LaZn2HgSi [I4mm, #107] by HSE06 -> average volume per atom 21 A^3/atom
ordered Cs0.5Rb0.5VN2 [F-43m, #216] by LDA (remark: doubtful) -> orientationally averaged effective hole mass (harmonic average) 0.253 m_e
ordered Cd0.25Hg0.75TlCl [I-42m, #121] by HSE12 -> average volume per atom 31 A^3/atom
LaAuGa3 [I4mm] by PBEsol -> enthalpy of formation -0.7 eV atom⁻¹
rhombohedral perovskite LaAlO3, [0001] axis strained by +1.6%, remaining dimensions unchanged by r2SCAN -> mean nearest-neighbour distance 2.035 Å, distance from oxygen to the closest atom in its first coordination shell 1.913 Å, maximum first-shell O–neighbour separation r_max 1.913 Å
KLi2AsS4 [I-42m, #121] by HSE06 -> calculated density 2.353 g/cm3, mean nearest-neighbour distance 2.381 Å, unit-cell edge length a 6.571 Å, c-axis lattice parameter 8.373 Å, average bond length from Li to its 4 closest atoms 2.531 Å
BSe [R-3m, #166], (0001) plane strained biaxially by -1% by PBEsol on HSE06 bands+SOC (remark: doubtful) -> one-third of the trace of the hole mobility tensor at 300 K 276.4 cm²/(V s), hole mobility μ⊥ at 300 K (perpendicular to the strain plane) 520.3 cm²/(V s)
Ta2TiN3 [Cm] by LDA -> DOS near EF (about ±0.2 eV) 0.534 states/eV per atom
NaLiSrSiO4 [I-4, #82], (001) plane strained biaxially by -1% by PBEsol -> εs 10
NiPtF6 [R-3, #148], (10-10) plane strained biaxially by +1.5% by PBEsol (remark: without LO-TO splitting) -> ω_max(Γ) 552 cm-1
ordered Mg0.6Zn0.4Se [I-4m2, #119] by TM (remark: doubtful: the cell may not be fully relaxed) -> calculated direct band gap 2.243 eV
TaNb7 [P4/mmm] by HSE06 (remark: without LO-TO splitting) -> ω_max(Γ) 212 cm-1
Al4CO4 [Cmc2_1, #36], +1% biaxial strain in (001), no Poisson relaxation by r2SCAN+D3(BJ)-ATM (remark: without LO-TO splitting) -> ω_max(Γ) 906 cm-1
ZrRh2 [P6_3/mmc, #194] by PBEsol -> basal-plane ρλ 23.66 10⁻¹⁶ Ω m², (ρλ)_c 9.828 10⁻¹⁶ Ω m², isotropic Poisson ratio (VRH) 0.365, polycrystalline longitudinal sound velocity 5.298 km s⁻¹, aggregate shear-wave velocity VS 2.440 km s⁻¹, elastic Debye temperature θD 326.6 K
TiWB2 [Amm2, #38] by PBEsol -> electron-phonon resistivity at 300 K 12 μΩ-cm
SnSi3Ge4 [Pm] by HSE06 -> enthalpy of formation 0.1 eV atom⁻¹
CdZn4S5 [R3m], +5.4% shear strain between [0001] and [11-20] by PBEsol (remark: without LO-TO splitting) -> ω_max(Γ) 342 cm-1
TiSTe [P-3m1, #164], (0001) plane strained biaxially by -4.5% by r2SCAN+rVV10 -> (0001) out-of-plane strain 2.729 %
Ca4PbTeSe4 [I4/m] by r2SCAN -> calculated density 4.781 g/cm3, mean nearest-neighbour distance 2.966 Å, unit-cell edge length a 9.600 Å, c-axis lattice parameter 6.113 Å, ⟨dNN⟩ (Ca site, 6-fold coordination) 3.031 Å
ordered Mo0.5W0.5V2 [F-43m, #216] by HSE06 -> average volume per atom 14 A^3/atom
CuZnInSe3 [Cm, #8] by PBEsol -> softest optical mode frequency at q = 0 (negative if unstable) 52.08 cm-1
AcBr2I [Cmcm] by DD-r2SCANH -> calculated direct band gap 4.741 eV
Sr2TeI2 [P-3m1] by r2SCAN+D3(BJ) -> average electron effective mass 0.50 m_e
Be2CuAlTe4 [I-42m] by PET-OMat-S (machine-learned potential) -> average volume per atom 25 A^3/atom
NaAgIn2S2Te2 [C2, #5] by HSE06 (remark: without LO-TO splitting) -> ω_max(Γ) 303 cm-1
Ti2PtAl3 [Cmmm] by PET-OMat-S (machine-learned potential) -> softest optical mode frequency at q = 0 (negative if unstable) 104.6 cm-1
Ag2GaBSSe3 [P1], +1% biaxial strain in the (001) plane by r2SCAN -> εs 11
TiGaB [P-6m2, #187] by optB88-vdW -> average volume per atom 12 A^3/atom
ZrNb2CN2 [Imm2, #44] by SOGGA -> enthalpy of formation -1.3 eV atom⁻¹
LaAg4In [Cmmm, #65] by r2SCAN -> enthalpy of formation -0.3 eV atom⁻¹
Pb3CdSe2Te2 [R-3m] by HSE03 -> average volume per atom 30 A^3/atom
SrLa2Zn3 [P4/mmm, #123] by HSE06 -> calculated electronic band gap 0.0 eV